Relaxed structures from a DFT study of these cases:
- the etch step (*Ge)2(*GeH)GeI + I(g) → (*Ge)2GeI2 + *GeH• (I• breaking the Ge-Ge dimer bond) on Ge(100)-(2×1), with one H on each dimer atom
- the etch step I(g) → I (on its neighbour Ge), with the surface's Ge-Ge (the named bond) parted, and Ge-H formed (the first reaction of I• near the Ge-Ge dimer bond of (*Ge)2(*GeH)GeI) on Ge(100)-(2×1), with one H on each dimer atom

They can include metastable forms and reference structures, such as a clean host or a free molecule. Learned potentials proposed many of the starting structures, and made any amorphous part.

A slab (Ge56H23I), relaxed in r2SCAN+rVV10 with the first 32 atoms held:
80
Lattice="11.3135 0 0 0 11.3135 0 0 0 27.5" pbc="T T F"
H 3.677 0.849 6.007
H 9.331 0.846 6
H 4.808 1.98 6.007
H 10.467 1.982 6
H 0.846 3.674 6
H 6.505 3.677 6.007
H 1.982 4.811 6
H 7.637 4.808 6.007
H 3.674 6.503 6
H 9.334 6.505 6.007
H 4.811 7.639 6
H 10.465 7.637 6.007
H 0.849 9.334 6.007
H 6.503 9.331 6
H 1.98 10.465 6.007
H 7.639 10.467 6
Ge 2.828 0 6.937
Ge 8.485 0 6.937
Ge 0 2.828 6.937
Ge 5.657 2.828 6.937
Ge 2.828 5.657 6.937
Ge 8.485 5.657 6.937
Ge 0 8.485 6.937
Ge 5.657 8.485 6.937
Ge 1.414 1.414 8.352
Ge 7.071 1.414 8.352
Ge 4.243 4.243 8.352
Ge 9.899 4.243 8.352
Ge 1.414 7.071 8.352
Ge 7.071 7.071 8.352
Ge 4.243 9.899 8.352
Ge 9.899 9.899 8.352
Ge 11.292 0.022 9.759
Ge 8.509 2.805 9.758
Ge 2.807 2.851 9.758
Ge 0.021 5.635 9.755
Ge 5.634 5.679 9.758
Ge 2.849 8.464 9.758
Ge 8.463 8.507 9.758
Ge 5.679 11.292 9.755
Ge 4.242 1.411 11.083
Ge 7.072 4.241 11.081
Ge 9.902 7.072 11.082
Ge 1.413 9.899 11.086
Ge 9.9 1.414 11.257
Ge 1.41 4.242 11.251
Ge 4.241 7.072 11.253
Ge 7.071 9.903 11.251
Ge 2.829 -0.001 12.448
Ge 5.661 2.824 12.443
Ge 8.49 5.652 12.442
Ge 0 8.484 12.449
Ge 0.003 2.827 12.716
Ge 2.817 5.663 12.709
Ge 5.65 8.495 12.708
Ge 8.486 11.31 12.716
Ge 1.498 1.33 14.006
Ge 6.987 1.49 14.007
Ge 4.299 4.147 13.986
Ge 9.823 4.327 14.007
Ge 7.166 7.014 13.984
Ge 1.33 7.156 14.011
Ge 9.983 9.815 14.006
Ge 4.158 9.983 14.01
Ge 6.192 5.121 15.196
Ge 5.124 0.531 15.271
Ge 3.357 2.294 15.273
Ge 7.964 3.348 15.263
Ge 10.781 6.189 15.272
Ge 9.018 7.955 15.271
Ge 2.299 9.014 15.273
Ge 0.534 10.779 15.264
H 5.504 0.154 16.712
H 2.978 2.689 16.708
H 8.302 3.012 16.723
H 11.158 5.809 16.713
H 8.622 8.333 16.706
H 2.677 8.637 16.713
H 0.151 11.161 16.704
I 5.518 5.798 17.571

A slab (Ge56H23I2), relaxed in r2SCAN+rVV10 with the first 32 atoms held:
81
Lattice="11.3135 0 0 0 11.3135 0 0 0 27.5" pbc="T T F"
H 3.677 0.849 6.007
H 9.331 0.846 6
H 4.808 1.98 6.007
H 10.467 1.982 6
H 0.846 3.674 6
H 6.505 3.677 6.007
H 1.982 4.811 6
H 7.637 4.808 6.007
H 3.674 6.503 6
H 9.334 6.505 6.007
H 4.811 7.639 6
H 10.465 7.637 6.007
H 0.849 9.334 6.007
H 6.503 9.331 6
H 1.98 10.465 6.007
H 7.639 10.467 6
Ge 2.828 0 6.937
Ge 8.485 0 6.937
Ge 0 2.828 6.937
Ge 5.657 2.828 6.937
Ge 2.828 5.657 6.937
Ge 8.485 5.657 6.937
Ge 0 8.485 6.937
Ge 5.657 8.485 6.937
Ge 1.414 1.414 8.352
Ge 7.071 1.414 8.352
Ge 4.243 4.243 8.352
Ge 9.899 4.243 8.352
Ge 1.414 7.071 8.352
Ge 7.071 7.071 8.352
Ge 4.243 9.899 8.352
Ge 9.899 9.899 8.352
Ge 11.279 0.029 9.765
Ge 8.498 2.805 9.765
Ge 2.815 2.853 9.759
Ge 0.03 5.633 9.755
Ge 5.642 5.66 9.764
Ge 2.851 8.465 9.759
Ge 8.464 8.515 9.754
Ge 5.68 11.295 9.761
Ge 4.252 1.424 11.091
Ge 7.059 4.216 11.116
Ge 9.91 7.079 11.061
Ge 1.412 9.903 11.078
Ge 4.235 7.055 11.239
Ge 9.872 1.411 11.271
Ge 1.42 4.24 11.25
Ge 7.067 9.898 11.253
Ge 2.84 0.011 12.44
Ge 8.499 5.664 12.412
Ge 0.004 8.49 12.442
Ge 5.654 2.797 12.526
Ge 11.31 2.827 12.704
Ge 2.828 5.66 12.726
Ge 5.642 8.488 12.696
Ge 8.458 11.302 12.765
Ge 1.479 1.32 13.987
Ge 4.296 4.156 14.048
Ge 9.829 4.346 13.962
Ge 7.169 7.008 13.953
Ge 1.341 7.17 13.998
Ge 9.985 9.805 14.012
Ge 4.196 10.016 13.971
Ge 6.968 1.472 14.14
Ge 6.203 5.163 15.237
Ge 3.227 2.357 15.335
Ge 8.011 3.403 15.303
Ge 10.786 6.195 15.262
Ge 9.011 7.945 15.266
Ge 2.338 9.045 15.251
Ge 0.539 10.77 15.265
Ge 5.15 0.828 15.762
H 5.025 10.833 16.55
H 2.725 2.836 16.703
H 8.523 3.137 16.719
H 11.165 5.791 16.694
H 8.605 8.324 16.696
H 2.695 8.644 16.689
H 0.165 11.17 16.701
I 5.512 6.204 17.463
I 5.887 2.104 17.988

A slab (Ge56H23I2, net moment 1 μB), relaxed in r2SCAN+rVV10 with the first 32 atoms held:
81
Lattice="11.3135 0 0 0 11.3135 0 0 0 27.5" pbc="T T F"
H 3.677 0.849 6.007
H 9.331 0.846 6
H 4.808 1.98 6.007
H 10.467 1.982 6
H 0.846 3.674 6
H 6.505 3.677 6.007
H 1.982 4.811 6
H 7.637 4.808 6.007
H 3.674 6.503 6
H 9.334 6.505 6.007
H 4.811 7.639 6
H 10.465 7.637 6.007
H 0.849 9.334 6.007
H 6.503 9.331 6
H 1.98 10.465 6.007
H 7.639 10.467 6
Ge 2.828 0 6.937
Ge 8.485 0 6.937
Ge 0 2.828 6.937
Ge 5.657 2.828 6.937
Ge 2.828 5.657 6.937
Ge 8.485 5.657 6.937
Ge 0 8.485 6.937
Ge 5.657 8.485 6.937
Ge 1.414 1.414 8.352
Ge 7.071 1.414 8.352
Ge 4.243 4.243 8.352
Ge 9.899 4.243 8.352
Ge 1.414 7.071 8.352
Ge 7.071 7.071 8.352
Ge 4.243 9.899 8.352
Ge 9.899 9.899 8.352
Ge 11.29 0.022 9.759
Ge 8.507 2.804 9.759
Ge 2.81 2.85 9.759
Ge 0.023 5.634 9.755
Ge 5.634 5.677 9.759
Ge 2.849 8.463 9.757
Ge 8.462 8.51 9.757
Ge 5.679 11.295 9.757
Ge 4.244 1.413 11.088
Ge 7.068 4.237 11.086
Ge 9.905 7.076 11.076
Ge 1.414 9.899 11.083
Ge 1.413 4.241 11.25
Ge 9.896 1.413 11.258
Ge 4.241 7.069 11.253
Ge 7.072 9.906 11.252
Ge 8.495 5.652 12.432
Ge 0.001 8.485 12.446
Ge 2.827 11.311 12.444
Ge 5.664 2.82 12.46
Ge 8.482 0 12.725
Ge 0.006 2.825 12.71
Ge 2.819 5.662 12.713
Ge 5.645 8.5 12.704
Ge 1.5 1.33 13.999
Ge 6.982 1.485 14.036
Ge 4.285 4.136 14.003
Ge 9.828 4.329 13.994
Ge 7.176 7.027 13.97
Ge 1.33 7.158 14.01
Ge 9.986 9.816 14.005
Ge 4.158 9.989 14.008
Ge 6.22 5.107 15.152
Ge 5.115 0.524 15.299
Ge 3.343 2.284 15.297
Ge 7.997 3.338 15.273
Ge 10.785 6.185 15.268
Ge 9.026 7.954 15.271
Ge 2.3 9.018 15.268
Ge 0.534 10.784 15.264
H 5.488 0.097 16.724
H 2.917 2.689 16.711
H 8.36 3.042 16.73
H 11.159 5.8 16.708
H 8.619 8.328 16.703
H 2.677 8.639 16.709
H 0.153 11.166 16.703
I 5.592 5.911 17.546
I 5.64 2.859 18.643

A slab (Ge56H23I2, net moment 1 μB), relaxed in r2SCAN+rVV10 with the first 32 atoms held:
81
Lattice="11.3135 0 0 0 11.3135 0 0 0 27.5" pbc="T T F"
H 3.677 0.849 6.007
H 9.331 0.846 6
H 4.808 1.98 6.007
H 10.467 1.982 6
H 0.846 3.674 6
H 6.505 3.677 6.007
H 1.982 4.811 6
H 7.637 4.808 6.007
H 3.674 6.503 6
H 9.334 6.505 6.007
H 4.811 7.639 6
H 10.465 7.637 6.007
H 0.849 9.334 6.007
H 6.503 9.331 6
H 1.98 10.465 6.007
H 7.639 10.467 6
Ge 2.828 0 6.937
Ge 8.485 0 6.937
Ge 0 2.828 6.937
Ge 5.657 2.828 6.937
Ge 2.828 5.657 6.937
Ge 8.485 5.657 6.937
Ge 0 8.485 6.937
Ge 5.657 8.485 6.937
Ge 1.414 1.414 8.352
Ge 7.071 1.414 8.352
Ge 4.243 4.243 8.352
Ge 9.899 4.243 8.352
Ge 1.414 7.071 8.352
Ge 7.071 7.071 8.352
Ge 4.243 9.899 8.352
Ge 9.899 9.899 8.352
Ge 11.293 0.02 9.759
Ge 2.826 2.844 9.758
Ge 8.512 2.802 9.757
Ge 0.01 5.641 9.754
Ge 5.629 5.684 9.762
Ge 2.849 8.464 9.759
Ge 8.47 8.487 9.758
Ge 5.672 11.303 9.754
Ge 4.265 1.427 11.118
Ge 7.072 4.241 11.076
Ge 9.887 7.049 11.118
Ge 1.415 9.898 11.088
Ge 1.426 4.253 11.211
Ge 7.061 9.886 11.212
Ge 9.901 1.412 11.255
Ge 4.238 7.076 11.265
Ge 2.83 0.005 12.451
Ge 5.686 2.865 12.491
Ge 8.449 5.628 12.491
Ge 11.309 8.483 12.452
Ge 0.037 2.848 12.668
Ge 2.795 5.671 12.706
Ge 5.644 8.518 12.705
Ge 8.466 11.276 12.668
Ge 1.494 1.35 13.988
Ge 6.98 1.432 13.989
Ge 4.279 4.174 14.006
Ge 9.881 4.333 13.99
Ge 7.142 7.035 14.006
Ge 1.324 7.168 14.025
Ge 9.964 9.819 13.988
Ge 4.146 9.99 14.025
Ge 0.498 10.816 15.23
Ge 5.111 0.534 15.293
Ge 3.347 2.302 15.274
Ge 8.663 2.65 15.271
Ge 5.958 5.357 15.35
Ge 10.779 6.203 15.293
Ge 9.012 7.967 15.273
Ge 2.255 9.059 15.272
H 9.696 1.617 15.769
H 5.504 0.164 16.73
H 2.966 2.692 16.71
H 11.15 5.81 16.73
H 8.622 8.348 16.71
H 2.558 8.756 16.742
H 0.12 11.193 16.672
I 4.704 6.607 17.198
I 7.754 3.558 17.502

A slab (Ge56H23I), relaxed in r2SCAN+rVV10 with the first 32 atoms held:
80
Lattice="11.3135 0 0 0 11.3135 0 0 0 25" pbc="T T F"
H 3.677 0.849 6.007
H 9.331 0.846 6
H 4.808 1.98 6.007
H 10.467 1.982 6
H 0.846 3.674 6
H 6.505 3.677 6.007
H 1.982 4.811 6
H 7.637 4.808 6.007
H 3.674 6.503 6
H 9.334 6.505 6.007
H 4.811 7.639 6
H 10.465 7.637 6.007
H 0.849 9.334 6.007
H 6.503 9.331 6
H 1.98 10.465 6.007
H 7.639 10.467 6
Ge 2.828 0 6.937
Ge 8.485 0 6.937
Ge 0 2.828 6.937
Ge 5.657 2.828 6.937
Ge 2.828 5.657 6.937
Ge 8.485 5.657 6.937
Ge 0 8.485 6.937
Ge 5.657 8.485 6.937
Ge 1.414 1.414 8.352
Ge 7.071 1.414 8.352
Ge 4.243 4.243 8.352
Ge 9.899 4.243 8.352
Ge 1.414 7.071 8.352
Ge 7.071 7.071 8.352
Ge 4.243 9.899 8.352
Ge 9.899 9.899 8.352
Ge 11.292 0.022 9.759
Ge 8.509 2.805 9.758
Ge 2.807 2.851 9.758
Ge 0.021 5.635 9.755
Ge 5.634 5.679 9.758
Ge 2.849 8.464 9.758
Ge 8.463 8.507 9.758
Ge 5.679 11.292 9.755
Ge 4.242 1.411 11.083
Ge 7.072 4.241 11.081
Ge 9.902 7.072 11.082
Ge 1.413 9.899 11.086
Ge 9.9 1.414 11.257
Ge 1.41 4.242 11.251
Ge 4.241 7.072 11.253
Ge 7.071 9.903 11.251
Ge 2.829 -0.001 12.448
Ge 5.661 2.824 12.443
Ge 8.49 5.652 12.442
Ge 0 8.484 12.449
Ge 0.003 2.827 12.716
Ge 2.817 5.663 12.709
Ge 5.65 8.495 12.708
Ge 8.486 11.31 12.716
Ge 1.498 1.33 14.006
Ge 6.987 1.49 14.007
Ge 4.299 4.147 13.986
Ge 9.823 4.327 14.007
Ge 7.166 7.014 13.984
Ge 1.33 7.156 14.011
Ge 9.983 9.815 14.006
Ge 4.158 9.983 14.01
Ge 6.192 5.121 15.196
Ge 5.124 0.531 15.271
Ge 3.357 2.294 15.273
Ge 7.964 3.348 15.263
Ge 10.781 6.189 15.272
Ge 9.018 7.955 15.271
Ge 2.299 9.014 15.273
Ge 0.534 10.779 15.264
H 5.504 0.154 16.712
H 2.978 2.689 16.708
H 8.302 3.012 16.723
H 11.158 5.809 16.713
H 8.622 8.333 16.706
H 2.677 8.637 16.713
H 0.151 11.161 16.704
I 5.518 5.798 17.571

A slab (Ge56H23I2), relaxed in r2SCAN+rVV10 with the first 32 atoms held:
81
Lattice="11.3135 0 0 0 11.3135 0 0 0 25" pbc="T T F"
H 3.677 0.849 6.007
H 9.331 0.846 6
H 4.808 1.98 6.007
H 10.467 1.982 6
H 0.846 3.674 6
H 6.505 3.677 6.007
H 1.982 4.811 6
H 7.637 4.808 6.007
H 3.674 6.503 6
H 9.334 6.505 6.007
H 4.811 7.639 6
H 10.465 7.637 6.007
H 0.849 9.334 6.007
H 6.503 9.331 6
H 1.98 10.465 6.007
H 7.639 10.467 6
Ge 2.828 0 6.937
Ge 8.485 0 6.937
Ge 0 2.828 6.937
Ge 5.657 2.828 6.937
Ge 2.828 5.657 6.937
Ge 8.485 5.657 6.937
Ge 0 8.485 6.937
Ge 5.657 8.485 6.937
Ge 1.414 1.414 8.352
Ge 7.071 1.414 8.352
Ge 4.243 4.243 8.352
Ge 9.899 4.243 8.352
Ge 1.414 7.071 8.352
Ge 7.071 7.071 8.352
Ge 4.243 9.899 8.352
Ge 9.899 9.899 8.352
Ge 11.277 0.029 9.766
Ge 8.498 2.804 9.766
Ge 2.815 2.854 9.759
Ge 0.031 5.635 9.756
Ge 5.642 5.66 9.764
Ge 2.849 8.464 9.761
Ge 8.465 8.515 9.754
Ge 5.681 11.296 9.762
Ge 4.252 1.425 11.092
Ge 7.059 4.215 11.116
Ge 9.91 7.08 11.063
Ge 1.411 9.902 11.08
Ge 4.235 7.054 11.238
Ge 9.871 1.411 11.274
Ge 1.419 4.24 11.25
Ge 7.069 9.899 11.253
Ge 2.842 0.01 12.442
Ge 8.498 5.664 12.41
Ge 0.005 8.489 12.446
Ge 5.652 2.798 12.528
Ge 11.312 2.826 12.703
Ge 2.828 5.66 12.726
Ge 5.645 8.487 12.694
Ge 8.458 11.302 12.769
Ge 1.483 1.32 13.989
Ge 4.296 4.16 14.049
Ge 9.83 4.346 13.958
Ge 7.171 7.009 13.952
Ge 1.344 7.17 14.003
Ge 9.987 9.806 14.016
Ge 4.198 10.014 13.969
Ge 6.964 1.474 14.142
Ge 6.206 5.164 15.237
Ge 3.228 2.364 15.338
Ge 8.013 3.404 15.299
Ge 10.784 6.194 15.264
Ge 9.012 7.946 15.267
Ge 2.342 9.049 15.256
Ge 0.541 10.773 15.268
Ge 5.155 0.852 15.782
H 5.001 10.841 16.536
H 2.717 2.846 16.702
H 8.521 3.139 16.716
H 11.154 5.787 16.699
H 8.605 8.322 16.697
H 2.702 8.648 16.693
H 0.167 11.175 16.703
I 5.516 6.204 17.463
I 5.891 2.095 18.009

A slab (Ge56H23I2, net moment 1 μB), relaxed in r2SCAN+rVV10 with the first 32 atoms held:
81
Lattice="11.3135 0 0 0 11.3135 0 0 0 25" pbc="T T F"
H 3.677 0.849 6.007
H 9.331 0.846 6
H 4.808 1.98 6.007
H 10.467 1.982 6
H 0.846 3.674 6
H 6.505 3.677 6.007
H 1.982 4.811 6
H 7.637 4.808 6.007
H 3.674 6.503 6
H 9.334 6.505 6.007
H 4.811 7.639 6
H 10.465 7.637 6.007
H 0.849 9.334 6.007
H 6.503 9.331 6
H 1.98 10.465 6.007
H 7.639 10.467 6
Ge 2.828 0 6.937
Ge 8.485 0 6.937
Ge 0 2.828 6.937
Ge 5.657 2.828 6.937
Ge 2.828 5.657 6.937
Ge 8.485 5.657 6.937
Ge 0 8.485 6.937
Ge 5.657 8.485 6.937
Ge 1.414 1.414 8.352
Ge 7.071 1.414 8.352
Ge 4.243 4.243 8.352
Ge 9.899 4.243 8.352
Ge 1.414 7.071 8.352
Ge 7.071 7.071 8.352
Ge 4.243 9.899 8.352
Ge 9.899 9.899 8.352
Ge 11.292 0.024 9.759
Ge 8.509 2.806 9.759
Ge 2.803 2.852 9.757
Ge 0.019 5.635 9.757
Ge 5.637 5.679 9.759
Ge 2.851 8.464 9.757
Ge 8.463 8.504 9.759
Ge 5.679 11.29 9.755
Ge 4.237 1.409 11.076
Ge 7.076 4.245 11.086
Ge 9.9 7.07 11.088
Ge 1.415 9.899 11.082
Ge 7.073 9.9 11.25
Ge 9.901 1.418 11.258
Ge 1.407 4.242 11.252
Ge 4.244 7.072 11.253
Ge 5.661 2.818 12.431
Ge 0.003 8.486 12.443
Ge 2.828 11.312 12.446
Ge 8.494 5.649 12.462
Ge 0.001 2.832 12.726
Ge 2.813 5.669 12.704
Ge 5.652 8.495 12.713
Ge 8.489 11.308 12.708
Ge 1.497 1.327 14.005
Ge 6.985 1.485 13.992
Ge 4.287 4.137 13.97
Ge 9.829 4.331 14.038
Ge 7.178 7.028 14.004
Ge 1.324 7.155 14.008
Ge 9.984 9.814 13.997
Ge 4.156 9.983 14.01
Ge 6.207 5.092 15.153
Ge 5.13 0.529 15.267
Ge 3.36 2.287 15.271
Ge 7.976 3.314 15.275
Ge 10.79 6.2 15.301
Ge 9.03 7.972 15.296
Ge 2.296 9.014 15.268
Ge 0.529 10.779 15.263
H 5.515 0.156 16.707
H 2.986 2.693 16.704
H 8.271 2.945 16.73
H 11.215 5.829 16.726
H 8.627 8.402 16.709
H 2.674 8.636 16.708
H 0.147 11.16 16.702
I 5.4 5.723 17.544
I 8.451 5.67 18.624

A slab (Ge56H23I2, net moment 1 μB), relaxed in r2SCAN+rVV10 with the first 32 atoms held:
81
Lattice="11.3135 0 0 0 11.3135 0 0 0 27.5" pbc="T T F"
H 3.677 0.849 6.007
H 9.331 0.846 6
H 4.808 1.98 6.007
H 10.467 1.982 6
H 0.846 3.674 6
H 6.505 3.677 6.007
H 1.982 4.811 6
H 7.637 4.808 6.007
H 3.674 6.503 6
H 9.334 6.505 6.007
H 4.811 7.639 6
H 10.465 7.637 6.007
H 0.849 9.334 6.007
H 6.503 9.331 6
H 1.98 10.465 6.007
H 7.639 10.467 6
Ge 2.828 0 6.937
Ge 8.485 0 6.937
Ge 0 2.828 6.937
Ge 5.657 2.828 6.937
Ge 2.828 5.657 6.937
Ge 8.485 5.657 6.937
Ge 0 8.485 6.937
Ge 5.657 8.485 6.937
Ge 1.414 1.414 8.352
Ge 7.071 1.414 8.352
Ge 4.243 4.243 8.352
Ge 9.899 4.243 8.352
Ge 1.414 7.071 8.352
Ge 7.071 7.071 8.352
Ge 4.243 9.899 8.352
Ge 9.899 9.899 8.352
Ge 11.293 0.02 9.759
Ge 2.826 2.844 9.758
Ge 8.512 2.802 9.757
Ge 0.01 5.641 9.753
Ge 5.63 5.684 9.762
Ge 2.85 8.464 9.759
Ge 8.47 8.487 9.758
Ge 5.672 11.303 9.754
Ge 4.265 1.427 11.118
Ge 7.072 4.241 11.077
Ge 9.886 7.048 11.118
Ge 1.415 9.898 11.088
Ge 1.426 4.253 11.211
Ge 7.06 9.887 11.211
Ge 9.901 1.412 11.255
Ge 4.238 7.076 11.265
Ge 2.831 0.004 12.451
Ge 5.685 2.866 12.492
Ge 8.448 5.628 12.492
Ge 11.309 8.483 12.451
Ge 0.037 2.848 12.668
Ge 2.795 5.67 12.705
Ge 5.644 8.518 12.705
Ge 8.465 11.276 12.668
Ge 1.494 1.35 13.987
Ge 6.981 1.432 13.99
Ge 4.28 4.175 14.007
Ge 9.881 4.333 13.99
Ge 7.14 7.035 14.007
Ge 1.324 7.168 14.024
Ge 9.964 9.819 13.987
Ge 4.146 9.99 14.024
Ge 0.499 10.815 15.229
Ge 5.111 0.534 15.293
Ge 3.347 2.302 15.273
Ge 8.665 2.648 15.273
Ge 10.779 6.203 15.293
Ge 9.011 7.966 15.273
Ge 2.256 9.058 15.272
Ge 5.959 5.355 15.352
H 9.699 1.615 15.766
H 5.504 0.163 16.73
H 2.965 2.69 16.71
H 11.151 5.81 16.73
H 8.623 8.348 16.709
H 2.559 8.754 16.741
H 0.122 11.192 16.671
I 4.706 6.606 17.201
I 7.761 3.553 17.506

A slab (Ge56H23I2, net moment 1 μB), relaxed in r2SCAN+rVV10 with the first 32 atoms held:
81
Lattice="11.3135 0 0 0 11.3135 0 0 0 27.5" pbc="T T F"
H 3.677 0.849 6.007
H 9.331 0.846 6
H 4.808 1.98 6.007
H 10.467 1.982 6
H 0.846 3.674 6
H 6.505 3.677 6.007
H 1.982 4.811 6
H 7.637 4.808 6.007
H 3.674 6.503 6
H 9.334 6.505 6.007
H 4.811 7.639 6
H 10.465 7.637 6.007
H 0.849 9.334 6.007
H 6.503 9.331 6
H 1.98 10.465 6.007
H 7.639 10.467 6
Ge 2.828 0 6.937
Ge 8.485 0 6.937
Ge 0 2.828 6.937
Ge 5.657 2.828 6.937
Ge 2.828 5.657 6.937
Ge 8.485 5.657 6.937
Ge 0 8.485 6.937
Ge 5.657 8.485 6.937
Ge 1.414 1.414 8.352
Ge 7.071 1.414 8.352
Ge 4.243 4.243 8.352
Ge 9.899 4.243 8.352
Ge 1.414 7.071 8.352
Ge 7.071 7.071 8.352
Ge 4.243 9.899 8.352
Ge 9.899 9.899 8.352
Ge 11.287 0.021 9.765
Ge 8.504 2.805 9.763
Ge 2.809 2.85 9.766
Ge 0.018 5.637 9.759
Ge 5.635 5.676 9.766
Ge 2.847 8.467 9.762
Ge 8.465 8.511 9.764
Ge 5.679 11.297 9.76
Ge 4.257 1.422 11.102
Ge 7.062 4.225 11.102
Ge 9.908 7.082 11.094
Ge 1.403 9.893 11.097
Ge 9.877 1.397 11.261
Ge 1.4 4.234 11.251
Ge 4.249 7.082 11.254
Ge 7.09 9.927 11.254
Ge 2.825 0.003 12.445
Ge 8.486 5.655 12.441
Ge 5.702 2.783 12.5
Ge 11.288 8.511 12.482
Ge 11.291 2.81 12.722
Ge 2.816 5.663 12.696
Ge 5.668 8.521 12.711
Ge 8.484 -0.001 12.791
Ge 1.478 1.32 13.998
Ge 4.296 4.149 13.965
Ge 9.807 4.317 14.003
Ge 7.176 7.035 13.976
Ge 1.333 7.151 13.994
Ge 4.167 9.998 14.001
Ge 9.973 9.828 14.132
Ge 7.02 1.457 14.207
Ge 6.153 5.176 15.191
Ge 5.037 0.553 15.34
Ge 3.304 2.332 15.266
Ge 7.939 3.435 15.338
Ge 10.807 6.151 15.266
Ge 9.038 7.899 15.324
Ge 2.341 8.986 15.264
Ge 0.596 10.757 15.317
I 8.462 0.062 16.665
H 2.892 2.757 16.682
H 11.211 5.742 16.69
H 2.748 8.583 16.688
H 5.271 0.145 16.795
H 8.299 3.252 16.812
H 8.626 8.168 16.772
H 0.327 11.151 16.771
I 5.421 5.909 17.522
